formula  space group  case  functional  surface energy [J/m²]
ScNiCu2  Pmmn  (012) surface, no spin  r2SCAN meta-GGA  1.6
Ba24RhSb5I30  C2/m, No. 12  (100) facet  r2SCAN meta-GGA  0.1
Pr3Tm2Ru2  C2/c, No. 15  (510) facet  r2SCAN meta-GGA  1.0
Hf3TaC4  Pm-3m, No. 221  (100) facet  r2SCAN meta-GGA  1.8